Compound, System, Method, Remark, Result
clean (110) facet of W, "(cyclopentadienyl)trimethoxohafnium adsorbed on a full inhibitor layer of aniline (bound by aniline → C6H6N* + ½ H2; 2.7 per nm²), less one molecule per cell,, 1.48 nm² supercell", transition-state theory on optB88-vdW//r²SCAN+rVV10, not checked against measurements; with estimated vibrations, log10 of the rate coefficient for molecular desorption in s⁻¹ at 150 °C 11.8
NH2/NH3-terminated AlN(0001) (75%/25% of top-layer Al sites) after N-H* + MoOF4 → N-MoOF3* + HF, "H2 adsorbed, 1.00 nm² supercell", transition-state theory on rev-vdW-DF2//r²SCAN+rVV10, not checked against measurements; the polar slab has an unscreened field; the precursor's own reaction is doubtful; the reference surface relaxed to a lower form, log10 of the rate coefficient for molecular desorption in s⁻¹ at 450 °C 13.1
clean TiN (100) facet, "tricarbonyl(trimethylenemethane)ruthenium adsorbed on a full inhibitor layer of butylsilane (bound by SiH3(nBu) → SiC4H11* + ½ H2; 5.6 per nm²), less one molecule per cell,, 1.78 nm² supercell", transition-state theory on optB88-vdW//r²SCAN+rVV10, not checked against measurements; with estimated vibrations, log10 of the rate coefficient for molecular desorption in s⁻¹ at 150 °C 10.4; log10 of the rate coefficient for molecular desorption in s⁻¹ at 250 °C 11.7; log10 of the rate coefficient for molecular desorption in s⁻¹ at 350 °C 12.7
clean (0001) facet of Ru, "tricarbonyl(trimethylenemethane)ruthenium adsorbed on a full inhibitor layer of octylphosphonic acid (bound by OctPO3H2 → PC8H18O3* + ½ H2; 5.7 per nm²), less one molecule per cell,, 1.57 nm² supercell", transition-state theory on rev-vdW-DF2//r²SCAN+rVV10, not checked against measurements; the reference layer relaxed to a lower form; with estimated vibrations, log10 of the rate coefficient for molecular desorption in s⁻¹ at 150 °C 12.3
"wurtzite-structure (B4) CoO(0001) with 5.7 bridging OH per nm², standing in for the native oxide of cobalt", "tetrakis(dimethylamido)hafnium adsorbed on a full inhibitor layer of bis(dimethylamino)dimethylsilane (bound by SiMe2(NMe2)2 + H* → SiC4H12N* + C2H7N; 2.8 per nm²), 1.40 nm² supercell", transition-state theory on optB88-vdW//r²SCAN+rVV10, not checked against measurements; this method nearly closes the oxide's gap; with estimated vibrations, log10 of the rate coefficient for molecular desorption in s⁻¹ at 150 °C 10.2; log10 of the rate coefficient for molecular desorption in s⁻¹ at 250 °C 11.9; log10 of the rate coefficient for molecular desorption in s⁻¹ at 350 °C 13.1
amorphous WO3 with 4.1 OH/nm² (model of the native oxide on W), "H2 adsorbed on a full inhibitor layer of trimethoxy(propyl)silane (bound by Si(nPr)(OMe)3 + H* → SiC5H13O2* + CH4O; 2.0 per nm²), 1.46 nm² supercell", transition-state theory on rev-vdW-DF2//r²SCAN+rVV10, r2SCAN+rVV10 missed its lab check on layers' densities and losses; one patch of a glass that a learned potential made, log10 of the rate coefficient for molecular desorption in s⁻¹ at 250 °C 12.9; log10 of the rate coefficient for molecular desorption in s⁻¹ at 350 °C 12.8; log10 of the rate coefficient for molecular desorption in s⁻¹ at 450 °C 12.8
SiO2(101) in the α-cristobalite phase functionalized with Si-H groups at 4.9 nm⁻², "bis(ethylbenzene)molybdenum adsorbed, 1.63 nm² supercell", transition-state theory on optB88-vdW//r²SCAN+rVV10, not checked against measurements, log10 of the rate coefficient for molecular desorption in s⁻¹ at 150 °C 9.6; log10 of the rate coefficient for molecular desorption in s⁻¹ at 250 °C 11.2; log10 of the rate coefficient for molecular desorption in s⁻¹ at 350 °C 12.3; log10 of the rate coefficient for molecular desorption in s⁻¹ at 450 °C 13.0
Si0.5Ge0.5(100)-2×1 surface with one hydrogen atom bonded to each end of every dimer, "SiH3Cl adsorbed, 1.22 nm² supercell", transition-state theory on HSE06-D3(BJ)//r²SCAN+rVV10, not checked against measurements; one random arrangement of the alloy, log10 of the rate coefficient for molecular desorption in s⁻¹ at 150 °C 11.7; log10 of the rate coefficient for molecular desorption in s⁻¹ at 250 °C 12.3; log10 of the rate coefficient for molecular desorption in s⁻¹ at 350 °C 12.8; log10 of the rate coefficient for molecular desorption in s⁻¹ at 450 °C 13.1